DFT results

Formula; System; Functional; Remark; Thermodynamic charge-state transition energy (+1/-1) from the top of the silicon valence band [eV]
a regular Si-Si bond with added Cl near the interface of SiO2 on Si(001) (model 2); 1.9 Å into the Si from interface 1; DFT-HSE06; "one site in one model; the passivant doesn't stay bonded at the defect; the defect moves or rebonds away from this site; includes a wider rearrangement of the stack; this method missed its lab check"; 0.53